Calculated properties

Within GGA-PBEsol, orthorhombic In2AgSbTe2 (Cmc21) is found to have a lowest optical phonon at the zone centre (negative if imaginary) of 21.36 cm⁻¹.
Within GGA-PBEsol, a neutral tin vacancy in rhombohedral ordered Sn0.125Ge0.75Si0.125 (R3) (32-atom supercell) is found to have a density of states within about 0.4 eV of the Fermi level of 0.275 states/eV per atom.